SiO₂ glass, one CO molecule, static structure, most stable location in one simulation box, center-to-nearest-atom distance in undisturbed glass: 3.34 Å, shortest contact: C···O 3.23 Å | r²SCAN+rVV10 (remark: a learned potential made the glass) | highest harmonic vibrational wavenumber of the guest in the rigid glass: 2180 cm-1 | 2nd highest harmonic vibrational wavenumber of the guest in the rigid glass: 110 cm-1 | 3rd largest harmonic wavenumber of the guest species with the host immobilized: 80 cm-1 | 4th highest harmonic eigenfrequency of the guest with the glass immobilised: 60 cm-1 | 5th highest harmonic eigenfrequency of the guest with the glass immobilised: 50 cm-1
Si₄O₅N₂ glass, one HF molecule, static structure, most stable location in one simulation box, center-to-nearest-atom distance in undisturbed glass: 2.52 Å, shortest contact: H···O 1.62 Å | r²SCAN+rVV10 (remark: a learned potential made the glass; for the intact gas, which may also react with the glass) | highest harmonic vibrational wavenumber of the guest in the rigid glass: 3370 cm-1 | 2nd highest harmonic vibrational wavenumber of the guest in the rigid glass: 820 cm-1 | 3rd largest harmonic wavenumber of the guest species with the host immobilized: 750 cm-1 | 4th highest harmonic eigenfrequency of the guest with the glass immobilised: 210 cm-1 | 5th highest harmonic eigenfrequency of the guest with the glass immobilised: 140 cm-1 | 6th highest harmonic eigenfrequency of the guest with the glass immobilised: 60 cm-1